Q: What does r2SCANh, of the electrons alone, at long wavelengths give for CdGa18P18S (P1)?
A: The Δn is 0.008 and the refraction index is 2.959.

Q: What does Meep, on r2SCAN+U with the gap of HSE06 give for Cu2O4Ti (I4_1/a)?
A: The polarization extinction ratio (PER) of the wire grid at 193 nm is 32.0 dB and the wire-grid transmission for the passed polarisation at 193 nm is 26 %.

Task: estimate the r2SCAN+rVV10 result for HgPtO2 (C2/m).
Answer: ρ_calc 12.17 g/cm^3, energy relative to the most stable decomposition products 155 meV atom⁻¹ and crystal binding energy relative to isolated atoms 3.55 eV/atom

Task: estimate the r2SCAN result for Pd2Si (Pnma).
Answer: heat of formation -0.68 eV/atom
Measurements on Pd2Si (P-62m) find a formation enthalpy of -240 kJ/mol (298 K).